1. quartz (SiO2) (P3_221, #154), Sn incorporated on the Si sublattice, charge -1, spin 1/2, about C1 symmetry, nucleus: O with 1 Si at 1.59 Å and 1 Sn at 2.03 Å, 2.03 Å from the atom with the most spin: HSE06 (remark: a lower, rearranged state exists) ¹⁷O A_iso -123 MHz, ¹⁷O dipolar hyperfine coupling T (A∥ = a_iso + 2T) -28.6 MHz, ¹⁷O nuclear quadrupole coupling e²Qq/h 3.59 MHz, asymmetry parameter η 0.82, net spin within the atom's Voronoi cell 0.177 electrons, s-orbital spin population in the atom's PAW sphere 0.015 electrons